DFT results

With r2SCAN+U, we obtain for NaTlNpF6 [P-31c] an electrons per atom (filled shells, Np 5f) of 3.6, a band centre from the valence band top (filled shells, Np 5f) of -0.81 eV, an electrons per atom (filled shells, F 2p) of 5.5 and a band centre from the valence band top (filled shells, F 2p) of -3.64 eV. Calculations on Rb3Nb6SBr17 [C2/c] with r2SCAN+rVV10 yield an electrons per atom (filled shells, Rb 4p) of 6.0, a band centre from the valence band top (filled shells, Rb 4p) of -11.46 eV, an electrons per atom (filled shells, Nb 4d) of 4.0, an electrons per atom (filled shells, S 3p) of 4.0, a band centre from the valence band top (filled shells, S 3p) of -6.76 eV and an electrons per atom (filled shells, Br 4p) of 5.3. With r²SCAN, we obtain for Pd$_{3}$Au [I4/mmm, No. 139] an electrons per atom (filled shells, Pd 4d) of 9.3, a band centre from the Fermi level (filled shells, Pd 4d) of -2.26 eV, an electrons per atom (filled shells, Au 5d) of 9.7 and a band centre from the Fermi level (filled shells, Au 5d) of -3.93 eV. Calculations on Ta2Nb3Au [P4/mmm] with r²SCAN yield an electrons per atom (filled shells, Ta 5d) of 4.0, a band centre from the Fermi level (filled shells, Ta 5d) of -1.79 eV, an electrons per atom (filled shells, Nb 4d) of 4.3, a band centre from the Fermi level (filled shells, Nb 4d) of -1.92 eV, an electrons per atom (filled shells, Au 5d) of 9.5 and a band centre from the Fermi level (filled shells, Au 5d) of -5.44 eV.